DFT-PBEsol predicts that Tl<sub>3</sub>Br<sub>2</sub>I (space group P-6m2, no. 187) (ε_[0001] = +1%, uniaxial) has a volume of 36.6 Å³ per atom.
HSE06+D3(BJ)-ATM gives KBiTi<sub>2</sub>O<sub>6</sub> (space group Fm-3m, no. 225) (P = 4 GPa) a calculated smallest direct gap of 3.350 eV. As measured, K0.5Bi0.5TiO3 (alloy, P4mm) at ambient pressure has an optical gap of 3.01 eV (ceramic, direct, (αhν)^2 plot, UV-visible Tauc plot).